First-principles data

Crystal	Space group	Case	Functional	Remark	Result
SrMgSi	Pnma	Li on Mg's site	hybrid DFT (HSE06)	-	transition level above valence band (0/-1) 0.00 eV; transition level below conduction band (0/-1) 0.35 eV
3C-SiC	F-43m	Al on Si's site next to N on C's site	hybrid DFT (HSE06)	-	net spin moment (charge 0) 0 μB
TlNdS2	R-3m	Co on Nd's site	hybrid DFT (HSE06)	further charges may be stable; 4f levels left out	transition level above valence band (-1/-2) 1.26 eV; transition level below conduction band (-1/-2) 0.89 eV
α-AgGaO<sub>2</sub>	-	gallium vacancy defect (Vac<sub>Ga</sub>)	r2SCAN with HSE06 band edges	-	transition level above valence band (-2/-3) 1.04 eV; transition level below conduction band (-2/-3) 0.98 eV
AcCl3	P63/m	Mg on Ac's site	r2SCAN+rVV10 with HSE06 band edges	-	zero phonon line (electron capture at charge 0) 4.48 eV; relaxation energy (electron capture at charge 0) 1.69 eV; emission peak if radiative (electron capture at charge 0) 2.79 eV; emission width at 300 K (electron capture at charge 0) 0.72 eV
TaRhTe<sub>4</sub>	Pmn2<sub>1</sub>	-	r2SCAN+rVV10	-	states at Fermi level with spin-orbit coupling 0.13 per eV per atom
mazorite (Ba<sub>3</sub>(PO<sub>4</sub>)<sub>2</sub>)	-	oxygen vacancy defect (Vac<sub>O</sub>), site 18h at 0.15 0.85 0.57	r2SCAN with HSE06 band edges	further charges may be stable	transition level above valence band (+2/0) 2.98 eV; transition level below conduction band (+2/0) 4.02 eV
K<sub>2</sub>Zn(NH<sub>2</sub>)<sub>4</sub>(001)	P-1	outermost layer H, subsurface H, from the bulk band edges	DFT (r2SCAN)	-	electron affinity 1.60 eV
orthorhombic Ag<sub>2</sub>SO<sub>4</sub>	Fddd	cadmium atom occupying a silver lattice site (Cd<sub>Ag</sub>), in the growth that favours it most	r2SCAN with HSE06 band edges	further charges may be stable	formation energy with Fermi level in mid gap 1.17 eV
Ca<sub>2</sub>Mg<sub>2</sub>GeSi	P4mm	nickel atom occupying a magnesium lattice site (Ni<sub>Mg</sub>)	r2SCAN with HSE06 band edges	-	transition level above valence band (0/-1) 0.07 eV; transition level below conduction band (0/-1) 0.43 eV; transition level above valence band (-1/-2) 0.36 eV; transition level below conduction band (-1/-2) 0.14 eV
InAlP<sub>2</sub>	P-4m2	silicon atom occupying an aluminum lattice site (Si<sub>Al</sub>), in the growth that favours it most	r2SCAN with HSE06 band edges	further charges may be stable	formation energy with Fermi level at valence band top (charge +1) -0.86 eV; formation energy with Fermi level at valence band top (charge -1) 3.99 eV
Cd<sub>3</sub>BeTe<sub>4</sub>	I-42m	tellurium vacancy defect (Vac<sub>Te</sub>)	hybrid DFT (HSE06)	-	transition level above valence band (+2/0) 0.86 eV; transition level below conduction band (+2/0) 1.21 eV; transition level above valence band (0/-2) 1.85 eV; transition level below conduction band (0/-2) 0.21 eV
Sr6Al7O16F	I-42d	Cl on O's site, site 16e at 0.07 0.19 0.31	r2SCAN with HSE06 band edges	-	zero phonon line (hole capture at charge 0) 3.90 eV; relaxation energy (hole capture at charge 0) 2.54 eV; emission peak if radiative (hole capture at charge 0) 1.36 eV; emission width at 300 K (hole capture at charge 0) 0.91 eV
β-Li<sub>3</sub>BN<sub>2</sub>	-	nitrogen self-interstitial (N<sub>i</sub>)	hybrid DFT (HSE06)	-	transition level above valence band (+1/0) 0.49 eV; transition level below conduction band (+1/0) 4.21 eV; transition level above valence band (0/-1) 2.31 eV; transition level below conduction band (0/-1) 2.39 eV; transition level above valence band (-1/-3) 3.03 eV; transition level below conduction band (-1/-3) 1.67 eV
Ga<sub>4</sub>SiO<sub>8</sub>	C2/m	oxygen vacancy defect (Vac<sub>O</sub>), site 4i at 0.35 0 0.54, in the growth that favours it most	r2SCAN with HSE06 band edges	further charges may be stable	formation energy with Fermi level in mid gap 0.76 eV
SnP<sub>2</sub>N<sub>4</sub>(010)	Cmm2	outermost layer a half-occupied layer of SnN<sub>2</sub>, subsurface 2 P	DFT (r2SCAN)	-	filled surface states above valence top 0.57 eV; empty surface states below conduction bottom 2.06 eV; tensile surface stress averaged over directions 0.4 N/m